DFT results

tetragonal K2HgF2 in I4/mmm, tetragonal by G0W0 with the Bethe-Salpeter equation (from r2SCAN) => energy of the lowest direct exciton by G0W0 and the Bethe-Salpeter equation 3.78 eV, computed binding energy of the exciton that the optical gap counts 0.82 eV
hexagonal Na4ZnPCl3 in P6_3/mmc, hexagonal by G0W0 with the Wannier-Mott model (from r2SCAN) => energy of the lowest direct exciton by G0W0 and the Bethe-Salpeter equation 3.14 eV
CsInSiF6 in F-43m by G0W0 with the Bethe-Salpeter equation (from r2SCAN) => energy of the lowest direct exciton by G0W0 and the Bethe-Salpeter equation 7.01 eV, computed binding energy of the exciton that the optical gap counts 1.56 eV
orthorhombic MgSiN2 in Pna2_1, orthorhombic by G0W0 with the Bethe-Salpeter equation (from r2SCAN) => energy of the lowest direct exciton by G0W0 and the Bethe-Salpeter equation 6.43 eV, computed binding energy of the exciton that the optical gap counts 0.35 eV